Computed values

[GGA-PBE] trigonal In₂GaNAs₂ (space group #156), under 4.5 GPa pressure: density of states within about 0.2 eV of the Fermi level = 0.184 states/eV per atom
[vdW-DF-cx] rhombohedral Nb₂CSi (space group #166): density of states within about 0.2 eV of the Fermi level = 0.644 states/eV per atom, mean Fermi velocity = 4.431 10⁵ m/s
[PW91] hexagonal PbHCl (space group #194) (remark: doubtful): density of states within about 0.2 eV of the Fermi level = 0.087 states/eV per atom
[GGA-PBEsol] cubic BaSrNiSbO₆ (space group #216), at the lattice parameters of BaSrNiBiO₆ (remark: doubtful): density of states within about 0.2 eV of the Fermi level = 0.263 states/eV per atom